Relaxed structures from a DFT study of an O vacancy near the interface of SiO2 on Si(001)

They can include metastable forms and reference structures, such as a clean host or a free molecule. Learned potentials proposed many of the starting structures, and made any amorphous part.

A reaction's end (ClH7O85Si166), relaxed in r2SCAN:
259
Lattice="12.1738 0 0 0 12.1738 0 -0.3008 0.1299 29.8115" pbc="T T T"
O 0.951 8.347 0.003
Si 9.378 11.307 0.044
O 5.978 6.108 0.113
O 3.844 1.399 0.278
Si 2.45 8.961 0.401
O 10.446 10.165 0.453
Si 2.308 0.912 0.635
Si 4.489 5.583 0.637
Si 11.702 7.708 0.621
Si 7.138 10.605 0.598
Si 5.319 1.958 0.741
Si 11.925 3.925 0.748
Si 7.46 6.672 0.674
O 9.86 0.379 0.944
Si 9.572 3.327 0.906
Si 2.355 10.971 1.729
Si 3.52 7.362 1.827
Si 6.145 0.097 1.932
Si 7.206 8.638 1.932
Si 10.907 9.481 1.898
Si 1.134 2.454 1.978
Si 8.425 5.014 2.032
Si 12.102 5.9 1.977
Si 4.829 3.776 2.087
Si 9.672 1.416 2.202
Si 5.332 8.035 3.243
Si 0.523 10.422 3.177
Si 4.211 11.564 3.17
Si 2.936 3.162 3.338
Si 1.768 6.657 3.261
Si 9.052 9.124 3.323
Si 7.833 0.698 3.44
Si 6.661 4.316 3.413
Si 10.259 5.574 3.393
Si 11.588 1.787 3.451
Si 3.565 1.231 4.572
Si 6.005 6.204 4.648
Si 1.131 8.557 4.556
Si 10.883 3.687 4.695
Si 2.371 4.938 4.735
Si 4.772 9.813 4.654
Si 8.46 10.975 4.684
Si -0.037 12.119 4.732
Si 7.222 2.499 4.783
Si 9.665 7.368 4.757
Si 1.795 0.615 6.026
Si 5.352 1.845 6.025
Si 4.214 5.545 6.047
Si 11.532 7.977 6.032
Si 2.941 9.164 5.985
Si 6.616 10.375 6.029
Si 9.076 3.081 6.085
Si 0.529 4.31 6.054
Si 7.816 6.753 6.063
Si 10.278 11.562 6.062
Si 9.681 1.235 7.406
Si 1.155 2.458 7.377
Si 4.789 3.685 7.386
Si 8.44 4.912 7.416
Si -0.065 6.137 7.402
Si 3.579 7.362 7.394
Si 7.222 8.566 7.426
Si 10.893 9.759 7.434
Si 2.368 10.97 7.394
Si 6 12.203 7.388
Si 7.837 0.638 8.744
Si 2.971 3.078 8.749
Si 11.508 1.855 8.753
Si 6.613 4.275 8.764
Si 10.28 5.519 8.759
Si 1.765 6.722 8.76
Si 5.404 7.941 8.782
Si 9.058 9.143 8.789
Si 0.545 10.389 8.775
Si 4.186 11.575 8.758
Si -0.065 0.048 10.13
Si 3.573 1.243 10.105
Si 7.245 2.458 10.121
Si 10.908 3.688 10.116
Si 2.386 4.894 10.127
Si 6.001 6.091 10.145
Si 9.648 7.298 10.148
Si 1.135 8.54 10.111
Si 4.799 9.768 10.13
Si 8.447 10.996 10.114
Si 1.756 0.65 11.495
Si 5.409 1.835 11.458
Si 9.074 3.093 11.477
Si 0.578 4.266 11.484
Si 4.188 5.485 11.536
Si 7.829 6.667 11.525
Si 11.488 7.909 11.474
Si 2.965 9.127 11.457
Si 6.625 10.392 11.479
Si 10.269 11.617 11.472
Si 9.69 1.289 12.837
Si -0.028 6.082 12.83
Si 7.197 8.538 12.802
Si 10.836 9.749 12.78
Si 2.343 10.947 12.783
Si 6.015 12.217 12.85
Si 1.193 2.471 12.906
Si 4.832 3.624 12.864
Si 8.462 4.848 12.936
Si 3.549 7.336 12.873
Si 8.997 9.177 14.137
Si 0.506 10.299 14.098
Si 4.156 11.533 14.143
Si 7.851 0.739 14.192
Si 11.502 1.886 14.233
Si 10.368 5.478 14.218
Si 5.394 7.956 14.191
Si 3.067 2.995 14.286
Si 6.607 4.197 14.305
Si 1.747 6.682 14.26
Si -0.096 12.126 15.421
Si 5.998 6.13 15.512
Si 9.715 7.372 15.45
Si 8.383 11.046 15.458
Si 3.613 1.091 15.629
Si 2.52 4.871 15.597
Si 1.045 8.521 15.576
Si 4.783 9.762 15.571
Si 10.938 3.68 15.687
Si 7.194 2.382 15.801
Si 7.956 6.545 16.69
Si 10.298 11.406 16.746
Si 1.789 0.097 16.787
Si 2.822 9.346 16.826
Si 6.449 10.915 16.795
Si 0.715 4.303 16.937
Si 11.238 8.421 16.907
Si 5.557 1.043 17.007
Si 8.934 3.525 17.004
Si 4.301 5.568 17.016
O 8.34 5.042 17.225
O 10.746 9.924 17.287
O 2.33 10.82 17.326
O 0.428 5.772 17.585
H 4.772 4.356 17.755
H 10.06 0.123 17.913
O 7.83 7.601 17.925
O 1.266 0.774 18.169
O 1.09 3.366 18.226
O 3.018 8.432 18.196
O 6.897 10.146 18.189
O 11.292 7.77 18.408
O 9.28 3.063 18.551
Si 4.109 7.296 18.646
Si 7.005 8.655 18.818
Si 11.752 6.294 18.854
O 5.499 8.085 18.94
Si 1.601 2.073 19.049
O 10.496 5.327 19.082
Si 4.65 1.341 19.211
O 3.211 2.142 19.273
Si 9.721 4.083 19.748
O 4.426 12.006 19.804
O 3.668 6.687 20.097
O 5.669 2.138 20.192
O 0.492 6.345 20.167
H 1.855 8.768 20.2
O 7.801 8.768 20.215
O 0.758 1.921 20.417
O 8.45 4.688 20.521
H 2.18 11.075 20.477
O 6.046 5.738 20.692
O 10.713 3.348 20.783
O 1.28 8.767 20.971
O 8.631 11.151 21.032
Si 3.497 11.393 21.011
O 8.031 1.51 21.186
O 10.602 0.804 21.278
Si 11.599 2.096 21.307
Si 4.671 6.34 21.333
Si 0.621 7.368 21.413
Si 6.556 2.065 21.545
Si 7.217 4.981 21.504
Si 8.093 9.696 21.507
Si 9.08 0.381 21.684
O 4.192 10.081 21.651
O 11.313 7.639 22.001
O 6.698 3.571 22.116
O 3.355 0.344 22.166
O 4.056 5.164 22.242
O 5.019 7.673 22.169
O 6.704 9.786 22.318
O 1.5 6.621 22.545
O 9.223 9.095 22.473
Si 5.208 9.229 22.563
O 5.835 1.136 22.669
O 7.605 5.954 22.747
O -0.067 2.44 22.817
Si 4.295 1.136 23.207
O 3.779 2.659 23.199
H 9.588 4.682 23.241
Si 10.383 8.234 23.166
O 8.957 0.264 23.301
O 11.88 4.88 23.391
Si 3.766 4.228 23.521
Si 1.097 5.657 23.772
Si 8.782 5.727 23.845
Si 11.347 3.408 23.89
O 9.901 2.61 24.041
O 2.272 4.582 24.034
O 9.67 7.058 24.031
O 11.311 9.089 24.191
O 4.94 9.411 24.161
Si 9.744 1.035 24.478
O 11.23 0.421 24.573
O 4.197 0.413 24.662
O 4.875 4.496 24.679
O 1.622 12.06 24.913
O 0.939 6.578 25.071
O 4.778 7.045 25.1
O 8.207 5.222 25.256
Si 5.388 8.505 25.433
O 7.011 8.53 25.621
Si 0.174 12.164 25.639
Si 3.022 12.244 25.724
Si 4.821 5.615 25.845
Si 11.152 9.338 25.793
O 8.992 0.8 25.884
Cl 11.679 3.731 25.891
O 9.555 9.418 26.002
O 11.895 10.716 26.23
Si 1.009 7.287 26.508
O 2.203 8.389 26.527
Si 8.053 9.342 26.573
O 3.168 10.919 26.634
O 0.339 1.171 26.744
O 3.506 5.288 26.702
O 11.79 8.118 26.663
O 7.509 10.871 26.675
O 2.921 1.325 26.759
Si 7.631 5.136 26.755
O 6.117 5.7 26.798
O 4.75 8.961 26.853
Si 8.283 12.224 27.124
O 7.45 3.598 27.199
Si 3.238 9.42 27.223
Si 1.6 1.836 27.556
O 1.251 6.123 27.636
O 1.81 3.456 27.748
O 8.617 5.989 27.724
O 7.246 1.076 27.808
Si 2.412 4.979 27.84
O 8.164 8.607 28.016
O 9.336 11.785 28.281
Si 7.278 2.57 28.427
Si 8.692 7.252 28.77
O 2.974 9.39 28.823
O 1.323 1.122 28.979
H -0.157 4.277 29.146
H 6.023 10.514 29.184
O 5.895 2.672 29.279
O 3.174 5.205 29.257
O 10.232 7.467 29.306
O 8.568 2.858 29.351

A reaction's end (ClH7O85Si166), relaxed in HSE06:
259
Lattice="12.1738 0 0 0 12.1738 0 -0.3008 0.1299 29.8115" pbc="T T T"
O 0.982 8.352 0.048
O 6.006 6.084 0.134
Si 9.397 11.259 0.166
O 3.865 1.379 0.256
Si 2.478 8.973 0.428
Si 2.31 0.931 0.561
Si 4.511 5.563 0.644
O 10.466 10.132 0.575
Si 5.339 1.918 0.745
Si 7.489 6.631 0.704
Si 11.744 7.706 0.674
Si 7.154 10.574 0.675
Si 11.951 3.925 0.8
O 9.87 0.356 1.027
Si 9.619 3.318 1
Si 2.352 10.994 1.716
Si 3.544 7.351 1.833
Si 6.147 0.077 1.973
Si 1.157 2.432 1.981
Si 12.127 5.894 2.019
Si 7.231 8.597 1.971
Si 10.944 9.441 1.997
Si 4.848 3.748 2.085
Si 8.441 4.998 2.087
Si 9.691 1.399 2.274
Si 0.556 10.425 3.212
Si 4.201 11.563 3.179
Si 2.953 3.147 3.339
Si 1.796 6.656 3.28
Si 5.345 8.013 3.261
Si 6.662 4.295 3.436
Si 10.278 5.575 3.427
Si 9.061 9.093 3.376
Si 7.832 0.69 3.479
Si 11.624 1.773 3.478
Si 3.571 1.225 4.584
Si 1.156 8.553 4.574
Si 10.9 3.678 4.706
Si 2.384 4.924 4.737
Si 6.007 6.185 4.663
Si 4.771 9.804 4.653
Si 8.462 10.961 4.706
Si 7.222 2.491 4.813
Si 9.672 7.349 4.803
Si -0.02 12.11 4.762
Si 1.808 0.615 6.041
Si 5.351 1.837 6.04
Si 11.547 7.979 6.044
Si 2.953 9.158 5.998
Si 6.611 10.367 6.034
Si 9.086 3.078 6.092
Si 0.539 4.309 6.058
Si 4.217 5.532 6.056
Si 7.813 6.736 6.082
Si 10.282 11.558 6.072
Si 9.682 1.232 7.411
Si 1.157 2.459 7.379
Si 4.788 3.677 7.393
Si 8.441 4.903 7.427
Si -0.06 6.135 7.402
Si 3.58 7.352 7.394
Si 7.215 8.558 7.428
Si 10.895 9.758 7.439
Si 2.376 10.968 7.397
Si 5.999 12.194 7.392
Si 7.834 0.637 8.742
Si 11.506 1.86 8.749
Si 2.968 3.079 8.747
Si 6.61 4.269 8.765
Si 10.281 5.524 8.756
Si 1.762 6.724 8.754
Si 5.397 7.935 8.779
Si 9.053 9.143 8.781
Si 0.546 10.399 8.767
Si 4.187 11.571 8.758
Si -0.068 0.055 10.12
Si 3.568 1.242 10.092
Si 7.236 2.454 10.117
Si 10.903 3.693 10.107
Si 2.377 4.897 10.112
Si 5.99 6.088 10.135
Si 9.643 7.304 10.141
Si 1.129 8.548 10.091
Si 4.788 9.76 10.122
Si 8.44 10.994 10.104
Si 5.392 1.841 11.444
Si 2.949 9.131 11.442
Si 1.753 0.657 11.478
Si 9.067 3.099 11.46
Si 0.572 4.274 11.468
Si 4.169 5.491 11.517
Si 7.816 6.675 11.504
Si 11.486 7.931 11.454
Si 6.611 10.391 11.459
Si 10.263 11.621 11.451
Si 9.677 1.289 12.809
Si 4.796 3.632 12.841
Si -0.025 6.105 12.793
Si 3.53 7.34 12.85
Si 7.186 8.543 12.781
Si 10.835 9.766 12.767
Si 2.325 10.952 12.761
Si 5.986 12.214 12.819
Si 1.189 2.477 12.88
Si 8.441 4.858 12.904
Si 7.82 0.736 14.138
Si 10.357 5.514 14.149
Si 8.988 9.194 14.106
Si 0.5 10.322 14.095
Si 4.127 11.544 14.119
Si 11.499 1.883 14.187
Si 1.735 6.691 14.246
Si 5.37 7.974 14.155
Si 3.041 3.006 14.283
Si 6.568 4.218 14.258
Si 9.721 7.393 15.409
Si 8.363 11.061 15.418
Si -0.109 12.148 15.425
Si 5.973 6.155 15.471
Si 4.764 9.778 15.535
Si 3.558 1.083 15.612
Si 10.923 3.706 15.572
Si 2.492 4.886 15.601
Si 1.053 8.538 15.558
Si 7.116 2.372 15.71
Si 7.947 6.574 16.621
Si 10.267 11.421 16.714
Si 1.753 0.094 16.833
Si 8.881 3.53 16.784
Si 2.833 9.348 16.82
Si 6.436 10.914 16.755
Si 0.655 4.302 16.905
Si 11.246 8.446 16.87
Si 5.502 1.022 16.965
Si 4.308 5.561 16.998
O 8.289 5.036 17.069
O 10.726 9.939 17.231
O 2.315 10.811 17.325
O 0.348 5.744 17.589
H 4.798 4.336 17.697
H 10.021 0.118 17.892
O 7.868 7.606 17.883
O 6.9 10.14 18.141
O 1.244 0.741 18.243
O 1 3.314 18.156
O 3.102 8.411 18.151
O 9.271 3.05 18.299
O 11.331 7.825 18.378
Si 4.179 7.288 18.635
Si 11.653 6.317 18.82
Si 7.059 8.663 18.789
O 10.291 5.471 18.947
O 5.573 8.053 18.939
Si 1.533 2.093 19.065
Si 4.546 1.325 19.157
O 3.149 2.194 19.246
Si 9.596 4.116 19.475
O 4.249 12.024 19.798
O 5.645 2.106 20.054
O 3.78 6.697 20.115
O 8.246 4.508 20.234
O 0.34 6.264 20.166
O 7.861 8.805 20.178
O 10.646 3.425 20.446
O 0.709 2.048 20.465
H 2.093 10.912 20.546
O 6.137 5.769 20.979
H 2.426 7.803 20.999
Si 3.38 11.39 21.042
O 7.939 1.302 21.078
O 10.56 0.904 21.197
Si 11.449 2.266 21.196
O 8.839 11.036 21.218
Si 6.491 1.921 21.418
Si 4.711 6.374 21.426
Si 7.306 4.792 21.495
Si 8.125 9.624 21.548
Si 0.501 6.945 21.619
Si 9.108 0.373 21.698
O 1.743 7.967 21.655
O 4.178 10.174 21.748
O 6.696 3.399 22.047
O 11.331 7.757 21.968
O 3.149 0.385 22.15
O 4.985 7.739 22.228
O 3.935 5.249 22.278
O 6.697 9.815 22.26
O 5.674 0.958 22.429
O 9.074 8.836 22.575
Si 5.211 9.296 22.605
O 11.585 2.855 22.696
O 8.132 5.482 22.691
O 0.651 5.72 22.664
Si 4.21 1.124 23.119
O 3.861 2.694 23.132
Si 10.383 8.155 23.201
O 9.013 0.481 23.311
Si 3.811 4.241 23.538
Si 10.829 3.67 23.893
Si 9.215 5.387 23.894
O 9.931 6.835 24.03
O 2.381 4.484 24.228
Si 1.017 5.32 24.178
O 11.217 9.114 24.21
O 5.022 9.465 24.212
O 11.336 0.357 24.428
O 4.165 0.421 24.587
Si 9.85 0.954 24.6
O 4.981 4.587 24.604
O 9.97 2.561 24.717
O -0.152 4.36 24.768
Cl 6.618 1.98 25.034
H 7.398 2.992 24.968
O 1.169 6.671 25.034
O 1.665 11.987 24.958
O 4.798 7.102 25.164
O 8.413 5.051 25.279
Si 5.438 8.548 25.484
Si 0.2 12.183 25.6
O 7.054 8.529 25.677
Si 3.06 12.277 25.725
Si 4.931 5.642 25.826
Si 11.156 9.365 25.816
O 9.226 0.421 25.97
O 9.578 9.374 26.128
O 11.871 10.766 26.238
Si 1.134 7.382 26.479
O 2.27 8.53 26.522
O 0.323 1.306 26.604
O 11.884 8.149 26.619
O 2.913 1.405 26.688
O 3.679 5.243 26.744
O 6.285 5.723 26.688
Si 8.069 9.309 26.674
O 3.291 11.024 26.713
Si 7.78 5.13 26.763
O 7.5 10.818 26.828
O 4.812 9.022 26.903
Si 8.374 12.118 27.233
O 7.547 3.652 27.342
Si 3.312 9.51 27.268
Si 1.583 1.928 27.46
O 1.773 3.549 27.628
O 1.401 6.21 27.588
O 8.74 6.025 27.709
O 7.426 1.083 27.848
Si 2.496 5.011 27.808
O 8.154 8.572 28.11
O 9.386 11.674 28.409
Si 7.375 2.554 28.499
Si 8.745 7.229 28.819
O 1.339 1.216 28.896
O 3.005 9.429 28.856
H -0.152 4.277 29.193
H 6.064 10.496 29.245
O 5.966 2.596 29.31
O 3.199 5.178 29.261
O 8.636 2.839 29.449
O 10.271 7.478 29.365

A reaction's end (ClH7O85Si166), relaxed in HSE06:
259
Lattice="12.1738 0 0 0 12.1738 0 -0.3008 0.1299 29.8115" pbc="T T T"
O 0.949 8.376 0.064
Si 9.347 11.303 0.146
O 3.815 1.391 0.247
O 5.951 6.129 0.203
Si 2.445 8.984 0.477
Si 2.272 0.91 0.574
Si 4.456 5.556 0.646
O 10.424 10.182 0.562
Si 5.298 1.932 0.709
Si 11.706 7.742 0.694
Si 7.111 10.599 0.673
Si 11.895 3.949 0.772
Si 7.413 6.706 0.794
Si 9.546 3.355 0.923
O 9.815 0.402 1.003
Si 2.323 11.001 1.758
Si 3.49 7.341 1.85
Si 6.105 0.104 1.962
Si 1.108 2.447 1.952
Si 12.081 5.909 2.016
Si 7.162 8.66 2.028
Si 10.898 9.488 1.988
Si 4.816 3.747 2.077
Si 8.401 5.019 2.081
Si 9.633 1.454 2.239
Si 0.513 10.443 3.226
Si 4.176 11.576 3.193
Si 2.912 3.148 3.322
Si 1.747 6.657 3.293
Si 5.282 8.028 3.287
Si 6.628 4.303 3.429
Si 10.24 5.582 3.425
Si 9.03 9.126 3.385
Si 7.796 0.714 3.465
Si 11.574 1.799 3.452
Si 3.537 1.239 4.586
Si 1.118 8.562 4.579
Si 10.873 3.691 4.705
Si 2.356 4.922 4.735
Si 5.979 6.194 4.662
Si 4.731 9.82 4.675
Si 8.433 10.992 4.707
Si 7.19 2.504 4.811
Si 9.644 7.365 4.796
Si 12.111 12.141 4.755
Si 1.773 0.626 6.04
Si 5.322 1.848 6.039
Si 11.518 7.981 6.047
Si 2.915 9.169 6.01
Si 6.587 10.378 6.036
Si 9.06 3.083 6.087
Si 0.516 4.309 6.059
Si 4.191 5.536 6.053
Si 7.79 6.744 6.076
Si 10.255 11.574 6.076
Si 5.976 0.032 7.392
Si 9.662 1.244 7.413
Si 1.137 2.465 7.385
Si 4.768 3.686 7.396
Si 8.424 4.908 7.418
Si 12.098 6.136 7.401
Si 3.562 7.357 7.393
Si 7.201 8.567 7.423
Si 10.875 9.766 7.436
Si 2.344 10.98 7.403
Si 7.818 0.641 8.739
Si 10.266 5.518 8.749
Si 11.489 1.861 8.753
Si 2.953 3.08 8.751
Si 6.598 4.272 8.76
Si 1.751 6.72 8.753
Si 5.389 7.938 8.774
Si 9.041 9.143 8.78
Si 0.523 10.397 8.775
Si 4.166 11.579 8.758
Si -0.081 0.056 10.123
Si 3.56 1.248 10.1
Si 7.231 2.459 10.113
Si 10.892 3.693 10.109
Si 2.37 4.897 10.119
Si 5.99 6.091 10.132
Si 9.633 7.295 10.132
Si 1.121 8.539 10.091
Si 4.786 9.767 10.114
Si 8.436 10.997 10.098
Si 5.399 1.838 11.444
Si 11.476 7.905 11.446
Si 2.953 9.122 11.428
Si 1.742 0.655 11.481
Si 9.059 3.099 11.464
Si 0.563 4.269 11.47
Si 4.177 5.485 11.514
Si 7.818 6.663 11.507
Si 6.617 10.388 11.454
Si 10.255 11.622 11.456
Si 10.828 9.745 12.741
Si 2.333 10.941 12.742
Si 9.68 1.296 12.816
Si 4.825 3.631 12.84
Si -0.04 6.088 12.808
Si 3.539 7.335 12.839
Si 7.189 8.536 12.773
Si 6.013 12.214 12.818
Si 1.184 2.478 12.885
Si 8.447 4.85 12.923
Si 0.499 10.288 14.05
Si 8.995 9.178 14.096
Si 4.155 11.515 14.086
Si 7.84 0.742 14.164
Si 11.494 1.898 14.206
Si 10.355 5.491 14.193
Si 1.744 6.68 14.225
Si 5.385 7.948 14.151
Si 3.065 2.998 14.253
Si 6.589 4.205 14.291
Si 9.709 7.389 15.424
Si 8.393 11.045 15.41
Si -0.103 12.117 15.358
Si 5.992 6.146 15.496
Si 1.052 8.521 15.533
Si 4.78 9.752 15.518
Si 3.612 1.071 15.553
Si 2.532 4.88 15.561
Si 10.933 3.7 15.656
Si 7.169 2.377 15.769
Si 7.95 6.584 16.674
Si 6.459 10.888 16.726
Si 10.304 11.407 16.698
Si 1.796 12.245 16.694
Si 2.834 9.331 16.786
Si 5.539 0.975 16.936
Si 8.906 3.551 16.937
Si 0.728 4.322 16.895
Si 11.253 8.433 16.861
Si 4.306 5.566 17.005
O 8.324 5.066 17.165
O 10.757 9.931 17.239
O 2.336 10.808 17.259
O 0.489 5.791 17.558
H 4.781 4.339 17.709
H 10.067 0.127 17.862
O 7.843 7.616 17.933
O 1.27 0.782 18.05
O 3.051 8.408 18.135
O 6.901 10.152 18.138
O 1.123 3.366 18.159
O 11.328 7.788 18.358
O 9.236 3.099 18.483
Si 4.131 7.299 18.64
Si 11.801 6.324 18.811
Si 7.015 8.683 18.812
Si 1.643 2.056 18.939
O 5.513 8.102 18.924
O 10.544 5.345 18.997
Si 4.601 1.173 19.129
O 3.251 2.109 19.153
Si 9.773 4.098 19.651
O 4.217 11.886 19.757
O 5.702 1.845 20.089
O 0.534 6.382 20.124
O 3.731 6.715 20.127
O 7.783 8.848 20.219
O 0.839 1.861 20.316
O 8.581 4.726 20.526
O 10.799 3.288 20.569
O 6.141 5.79 20.594
H 2.05 11.035 20.756
O 8.074 1.315 21.074
Si 3.427 11.377 21.102
O 10.678 0.755 21.155
Si 11.657 2.056 21.151
H 2.322 8.281 21.169
Si 4.797 6.363 21.315
Si 6.613 1.908 21.413
Si 7.251 4.924 21.39
O 8.871 10.992 21.375
Si 0.537 7.034 21.597
Si 8.099 9.592 21.62
Si 9.208 0.355 21.722
O 1.522 8.305 21.694
O 4.152 10.076 21.741
O 6.671 3.476 21.774
O 11.211 7.508 21.947
O 3.449 0.398 22.197
O 5.099 7.696 22.167
O 4.279 5.185 22.282
O 6.685 9.844 22.351
O 5.958 1.065 22.642
O -0.04 2.442 22.646
O 0.954 5.851 22.608
O 8.992 8.67 22.593
Si 5.213 9.243 22.619
O 7.522 5.816 22.728
H 10.476 4.228 22.961
Si 4.442 1.129 23.233
Si 10.252 7.863 23.182
O 9.148 0.629 23.315
O 4.056 2.687 23.259
Si 4.066 4.252 23.584
Si 11.367 3.374 23.735
O 9.728 6.476 23.883
Si 1.248 5.397 24.116
Si 8.401 5.559 24.056
Cl 8.251 3.529 24.198
O 2.626 4.61 24.161
O 11.114 8.741 24.238
O 4.941 9.371 24.217
O 11.365 12.146 24.428
Si 10.059 0.895 24.611
O 0.146 4.328 24.614
O 4.307 0.403 24.688
O 10.637 2.388 24.778
O 5.128 4.551 24.781
O 1.773 11.873 24.913
O 1.266 6.672 25.083
O 4.785 7.038 25.232
O 7.844 5.891 25.516
Si 5.388 8.507 25.518
Si 0.297 11.928 25.571
O 7.003 8.578 25.694
Si 3.125 12.221 25.743
Si 11.13 9.161 25.81
O 9.234 0.527 25.931
Si 4.819 5.61 25.978
O 9.567 9.358 26.144
O -0.158 10.482 26.18
O 0.351 1.048 26.592
Si 1.095 7.283 26.564
O 2.91 1.35 26.693
O 3.46 5.152 26.685
O 11.794 7.948 26.665
O 2.192 8.464 26.697
Si 8.047 9.339 26.673
O 7.522 10.868 26.768
O 3.283 10.975 26.759
O 4.76 8.968 26.937
Si 7.472 5.312 26.98
O 5.926 5.744 27.149
O 7.416 3.72 27.226
Si 8.364 12.191 27.169
Si 3.276 9.47 27.341
Si 1.546 1.785 27.462
O 7.366 1.169 27.676
O 1.681 3.416 27.674
O 1.277 6.088 27.659
Si 2.382 4.894 27.845
O 8.545 5.994 27.972
O 8.108 8.617 28.12
Si 7.297 2.61 28.395
O 9.324 11.766 28.395
O 1.302 1.085 28.902
Si 8.661 7.314 28.932
O 3.017 9.45 28.938
O 5.906 2.589 29.246
H -0.195 4.316 29.172
H 6.019 10.501 29.247
O 3.173 5.117 29.252
O 8.554 2.903 29.357
O 10.214 7.532 29.4
